[rev-vdW-DF2 with spin-orbit coupling] a bilayer of WSSe (Se-W-S from the bottom) on WSSe (S-W-Se from the bottom) midway between AbA BcB and AbA CaC stacking, sites lettered from the bottom, anions in capitals, doped by two symmetric gates, carriers at 300 K, atoms held fixed (remark: not checked against measurements): F_el − F_el(AbA BcB) at 3×10¹³ electrons per cm² = 14.27 meV per unit cell
[rev-vdW-DF2 with spin-orbit coupling] bilayer van der Waals heterostructure of WS2 on MoS2 with parallel alignment and AbA CaC stacking order, sites lettered from the bottom, anions in capitals, strained to a common lattice, doped by two symmetric gates, carriers at 300 K, atoms held fixed (remark: not checked against measurements): F_el − F_el(AbA BcB) at 3×10¹³ electrons per cm² = -0.49 meV per unit cell